When CH₂CHCHCH₂* → CH₂CHCCH₂* + H* on Rh(111) is calculated with rev-vdW-DF2, the r(C···H) of the scissile bond in the transition structure is 1.61 Å, the modulus of the imaginary harmonic frequency of the transition structure on a rigid slab is 767 cm⁻¹, the q_Bader(ads) at the TS is -0.23 e and the change in forward activation energy on including zero-point energy is -0.18 eV. When oxygen vacancy with incorporated nitrogen near the interface between amorphous HfO₂ and the amorphous InGaZn₄O₇ beneath it (0.6 Å into the amorphous InGaZn4O7 from interface 1) is calculated with HSE06 (remark: one site in one model; its depth differs with its charge; this method missed its lab check), the isotropic 14N hyperfine splitting constant of the atom bearing the most spin density, in the +2 charge state is 36.9 MHz. We ran ωB97M-V//ωB97X-D3(BJ) on the gas-phase ion-pair formation e⁻ + BMe2(OSiH3) → BMe(OSiH3)⁺ + CH3⁻ + e⁻ (remark: not checked against measurements) and found that its thermochemical threshold at 0 K is 9.77 eV. When MoCl5 adsorbed on a full inhibitor layer of HCOOH (bound by HCOOH → CHO2* + ½ H2; 7.2 per nm²) on bare molybdenum(110) (1.54 nm² cell) is calculated with transition-state theory on rev-vdW-DF2//r²SCAN+rVV10 (remark: not checked against measurements; each molecule is taken to wait as the bound ion; the adsorbed precursor is ionized, so this holds only at about one per cell; with estimated vibrations), the activation energy for molecular desorption from the Arrhenius equation at 400 °C is 1.25 eV, the log10 of the molecular desorption rate constant in s⁻¹ at 250 °C is 4.7, the log10 of the molecular desorption rate constant in s⁻¹ at 400 °C is 7.5 and the log10 of the molecular desorption rate constant in s⁻¹ at 550 °C is 9.2. We ran rev-vdW-DF2//r²SCAN+rVV10 on NH3 adsorbed on amorphous Ta2O5 with 4.7 OH per nm² (coverage 0.79 per nm², intact) (remark: not checked against measurements; one small patch, and a learned potential made the glass; the surface is metastable, as it has a lower form) and found that its adsorption energy, defined as E(adsorbate/surface) − E(surface) − E(free adsorbate) is -1.01 eV. We ran transition-state theory on r²SCAN+rVV10 on the reaction Ru(tmm)(CO)3 → Ru(tmm)(CO)2* + CO* (Ru(tmm)(CO)3 = tricarbonyl(trimethylenemethane)ruthenium) at a full inhibitor layer of ethanethiol (bound by EtSH → C2H5S* + ½ H2; 6.3 per nm²), less one molecule per cell, on bare ruthenium(0001) (1.57 nm² cell, gas at 10 Pa) (remark: not checked against measurements; a spectator ligand has slipped on or left its metal; from a constrained structure, not a true saddle; the inhibitors move aside, over an unknown barrier; the top may be a constrained point on the way into the layer; with estimated vibrations) and found that its log10 kr (reverse reaction, kr in s⁻¹) at 250 °C is 2.1. We ran HSE06-D3(BJ)//r²SCAN+rVV10 on an inhibitor layer of methoxytrimethylsilane (bound by SiMe3(OMe) + H* → SiC3H9* + CH4O) on amorphous Al₂O₃ surface bearing 7.2 OH groups per nm² (1.11 nm² cell) (remark: r2SCAN+rVV10 missed its lab check on layers' densities and losses; one patch of a glass that a learned potential made; sensitive to the site; the slab has a lower form; this layer may not form) and found that its ΔE_rxn per added molecule, 0 → 0.9 nm⁻² is -0.68 eV, its ΔE_rxn per added molecule, 0.9 → 1.8 nm⁻² is -0.70 eV, its ΔE_rxn per added molecule, 1.8 → 2.7 nm⁻² is -0.55 eV and its ΔE_rxn per added molecule, 2.7 → 3.6 nm⁻² is 0.17 eV. When gaseous GeCpCl3 (name: trichloro(cyclopentadienyl)germane) is calculated with ωB97M-V//ωB97X-D3(BJ) (remark: not checked against measurements), the vertical ionization potential is 8.89 eV, the adiabatic ionisation energy is 8.53 eV, the vertical electron affinity is 0.19 eV, the electron affinity (adiabatic) is 1.46 eV and the first VDE of the corresponding monoanion is 3.15 eV. We ran r2SCAN on an O atom (bonded to 2 In and 2 Zn; 3.66 Å from the defect) at an O vacancy (charge 0; the missing O was bonded to 3 In and 1 Zn; nearest metals In at 1.8 Å, Zn at 1.8 Å, In at 2.2 Å, In at 2.9 Å and Zn at 3.7 Å) in In-Ga-Zn oxide (amorphous, 1:1:2 metal atomic ratio) (remark: such values missed their lab check; a learned potential made the glass) and found that its C_Q(¹⁷O) is 2.13 MHz and its EFG tensor asymmetry is 0.79. When a Zn atom (bonded to 4 O; 2.79 Å from the defect) at interstitial H (charge -1; as a hydroxyl; nearest metals Zn at 2.6 Å, In at 2.7 Å, Ga at 2.7 Å, Zn at 2.8 Å and Ga at 2.9 Å) in amorphous InGaZnO₄ with a low mass density of 4.75 g cm⁻³ is calculated with r2SCAN (remark: not checked against measurements; a learned potential made the glass; metals trap two of the electrons, and in HSE06 such forms are almost never as stable as charge +1; includes a lasting rearrangement of the glass; without the cell's charged background, about 0.2 eV higher per unit of positive charge; with the core hole its sign may differ), the initial-state Zn 1s core-level shift (CLS) from the mean Zn binding energy in the defect-free film is -0.62 eV and the Zn 1s binding energy shift in the initial-state approximation, relative to the same atom without the defect is 0.00 eV. We ran LAK on an O vacancy in a sandwich of amorphous Al₂O₃ between TiN(001) electrodes (6.8 Å from the electrode's outer plane at interface 2, in the amorphous Al2O3, at a site bonded to 3 Al, 8.6×10¹³ per cm²) (remark: one site in one model; not checked against measurements) and found that its E^f at EF of the metal electrode, vs. O₂ molecules is 6.30 eV, its energy of O uptake by the electrode from this site onto an interior N site, the N relocating towards or into the interface (negative when downhill) is 6.87 eV, its O scavenging energy, site to pre-existing electrode N vacancy (negative if favorable) is 1.81 eV and its O transfer energy from this site to the nearer interface (negative = favourable) is 1.62 eV. We ran r²SCAN+rVV10 on a gain peak (mostly the Si-H stretch of SiH bonded to two Cl and O) in the infrared difference spectrum (after less before, reacting groups only, field normal to the surface, 20 cm-1 line width) of the step O-H* + SiHCl3 → O-SiHCl2* + HCl on amorphous SiO2 with 4.1 OH per nm² (1.5 nm² cell) (remark: such values missed their lab check in r2SCAN+rVV10; one small patch, and a learned potential made the glass; the product may have lower forms) and found that its harmonic frequency ω is 2324 cm⁻¹. We ran r2SCAN on an H on metal at interstitial H (charge -1) in In-Ga-Zn oxide (amorphous, 1:3:6 metal atomic ratio) (remark: such values missed their lab check, which had only other elements; a learned potential made the glass; some sites include a lasting rearrangement of the glass; most sites probably have a lower form) and found that its average absolute value of C_Q(²H) across 16 sites is 0.065 MHz, its smallest absolute ²H quadrupole coupling constant C_Q among 16 sites is 0.047 MHz, its largest absolute ²H quadrupole coupling constant C_Q among 16 sites is 0.077 MHz, its standard deviation (1σ) of the magnitude of the ²H quadrupolar coupling constant C_Q over 16 sites is 0.011 MHz, its size of the quadrupole coupling C_Q of ²H (mean over the 4 sites where it's bonded to 1 Ga and 1 Zn) is 0.063 MHz and its size of the quadrupole coupling C_Q of ²H (mean over the 6 sites where it's bonded to 2 Zn) is 0.059 MHz. When an isolated pair of neutral Li and Na atoms (lowest electronic state found) is calculated with scalar-relativistic r²SCAN, the HOMO energy at 0.6 Å is -4.18 eV, the HOMO energy at 0.7 Å is -4.20 eV, the HOMO energy at 0.8 Å is -4.16 eV, the HOMO energy at 0.9 Å is -4.10 eV, the HOMO energy at 1 Å is -4.04 eV and the HOMO energy at 1.1 Å is -3.98 eV. We ran transition-state theory on rev-vdW-DF2//r²SCAN+rVV10 on the reaction MoCl5 → MoCl4* + Cl* at a full inhibitor layer of butylphosphonic acid (bound by BuPO3H2 → PC4H10O3* + ½ H2; 5.6 per nm²) on TiN(100) (clean surface) (1.78 nm² cell, gas at 10 Pa) (remark: not checked against measurements; a surface atom is drawn up, over an unknown barrier; from a constrained structure, not a true saddle; the adsorbed precursor is ionized, so this holds only at about one per cell; the final products' energy is unknown; with estimated vibrations) and found that its log10 of the net rate per site in s⁻¹ at 250 °C, for this reaction in the absence of competing ones is -54.6, its log10 of the net rate per site in s⁻¹ at 400 °C, for this reaction in the absence of competing ones is -42.9 and its log10 of the net rate per site in s⁻¹ at 550 °C, for this reaction in the absence of competing ones is -35.5. We ran harmonic transition-state theory on r²SCAN+rVV10//rev-vdW-DF2 on the reaction CHCHCCCH* → CHCHCCC* + H* on Ni/Si-terminated NiSi(111) (remark: the same calculation in rev-vdW-DF2 missed its lab check on barriers) and found that its base-10 logarithm of the forward reaction rate constant in s⁻¹ at 200 °C is -6.2, its base-10 logarithm of the forward reaction rate constant in s⁻¹ at 300 °C is -2.7, its base-10 logarithm of the forward reaction rate constant in s⁻¹ at 400 °C is -0.2 and its common logarithm of the rate constant of the back reaction in s⁻¹ per site, at 300 °C and unit coverages is 0.4. We ran r²SCAN ΔSCF on r²SCAN+rVV10 geometries on a surface N atom (bonded to H and Si, and to Si of the adsorbate; accepting an H bond from N, donating an H bond to N; level with the adsorbate-free surface's top heavy atom) beside the adsorbed product of the step N-SiH(NMe2)2* + NH3 → N-SiH(NH2)(NMe2)* + HNMe2 (earlier: SiH(NMe2)3 binds at N-H and loses NMe2 as HNMe2) on β-Si₃N₄(0001) (6.0 NH₂/nm², 6.0 NH/nm²) (coverage 0.67 per nm²) (remark: its lab check passed, but had no case like this; the product may have lower forms) and found that its N 1s binding energy (referenced to the vacuum level of the adsorbate-free surface, calibrated to one measured line) is 401.15 eV, its nitrogen 1s core-electron binding energy shift (ΔCEBE) from the same level in the substrate is 0.73 eV, its initial-state contribution to the N 1s core-level shift relative to the substrate peak is 0.30 eV and its screening component of the substrate-referenced nitrogen 1s binding-energy shift is 0.43 eV. We ran B3LYP-D4/C-PCM on the second intermediate in the aqueous cleavage of the Si-O bond of Si(OH)2F-OSiH3 (a cluster model of SiO2) by H2O2 (keeping its O-O bond) (3 further explicit waters, etchant at 1 mol/L, associative path; at this point: adduct) and found that its d(Si–O) for the bond to the leaving group is 1.881 Å. We ran RPBE//rev-vdW-DF2 on cyclo[CH(SiH)CHCHCHCH]* → cyclo[CH(Si)CHCHCHCH]* + H* on CsCl-type RuSi(110) with mixed Ru/Si termination (remark: not checked against measurements) and found that its surface reaction energy ΔE, each adsorbate in its own cell is 0.46 eV. We ran harmonic transition-state theory on r²SCAN+rVV10//rev-vdW-DF2 on the reaction Al(C2H5)3* → Al(C2H5)2* + C2H5* on Al-terminated Al3Ti(110) precovered with 6.4 I per nm² (1.4 nm² cell) (remark: the same calculation in rev-vdW-DF2 missed its lab check on clean surfaces' barriers; the barrier may be too high, as the path starts above the reactants' lowest state; may be too fast, as any rise to the separated fragments isn't counted) and found that its base-10 logarithm of the forward reaction rate constant in s⁻¹ at 200 °C is -11.0, its base-10 logarithm of the forward reaction rate constant in s⁻¹ at 300 °C is -7.2, its base-10 logarithm of the forward reaction rate constant in s⁻¹ at 400 °C is -4.6 and its log10 of the reactive sticking coefficient at 300 °C, neglecting site blocking by the layer is -18.6. When the gas-phase protolysis Co(tmeda)Cl2 + N2H4 → Co(NH2NH)(tmeda)Cl + HCl (tmeda: tetramethylethylenediamine) is calculated with collision-limit rate theory on ωB97M-V//ωB97X-D3(BJ) (remark: this method missed its lab check on rates; no saddle was found, and the real rate may be far lower), the upper limit to log₁₀ k at 100 °C (high-pressure limit, k in cm³ molecule⁻¹ s⁻¹) is -27.7, the upper limit to log₁₀ k at 200 °C (high-pressure limit, k in cm³ molecule⁻¹ s⁻¹) is -23.9, the upper limit to log₁₀ k at 300 °C (high-pressure limit, k in cm³ molecule⁻¹ s⁻¹) is -21.4 and the upper limit to log₁₀ k at 400 °C (high-pressure limit, k in cm³ molecule⁻¹ s⁻¹) is -19.7. We ran r2SCAN on wurtzite-type GaN with scandium substituted on 25% of the cation sites ((0001) film at -2% biaxial strain, one quasi-random Ga36Sc12N48 cell, uniform polarization reversal through the layered hexagonal structure) (remark: the same calculation in r2SCAN+rVV10 missed its lab check; real films switch at far lower fields) and found that its intrinsic coercive field for forward switching, from the steepest slope of the energy path is 37.3 MV/cm and its Ec,int from the path's maximum slope, backward direction is 38.0 MV/cm. When the gas-phase reaction PH2(vinyl) → PH2 + vinyl is calculated with a collision-limit estimate on ωB97M(2)//PBE0-D3(BJ) (remark: not checked against measurements), the log₁₀ of the upper-bound high-pressure-limit rate coefficient in s⁻¹ at 200 °C is -19.4, the log₁₀ of the upper-bound high-pressure-limit rate coefficient in s⁻¹ at 300 °C is -12.8 and the log₁₀ of the upper-bound high-pressure-limit rate coefficient in s⁻¹ at 400 °C is -8.1. We ran rev-vdW-DF2//r²SCAN+rVV10 on the reaction CH3Cl(g) → CH3* + Cl* (dissociative adsorption) at two neighbouring top atoms (bare Si and bare Si) on 4H-SiC(0001) that is otherwise covered with H (0.98 nm² cell) (remark: r2SCAN+rVV10 missed its lab check on barriers; a spin crossing wasn't calculated; its electronic state is in doubt) and found that its apparent barrier referenced to separated reactants is -0.31 eV.